r²SCAN+U predicts that the magnesium vanadium oxide Mg₄VO₅ (space group I4/m, No. 87) has a magnetic moment of 0.00 Bohr magnetons per atom. r²SCAN+U+rVV10 predicts that the thallium manganese iron chloride TlMnFe₂Cl₈ (space group P1, No. 1) has a magnetic moment of 0.33 Bohr magnetons per atom. r²SCAN+rVV10 gives the lithium yttrium neptunium telluride Li₂YNpTe₄ (space group P2/m, No. 10) a magnetic moment of 0.00 Bohr magnetons per atom. r2SCAN predicts that MnRh2Ga4 (space group P4/mmm) has a magnetic moment of 0.00 Bohr magnetons per atom.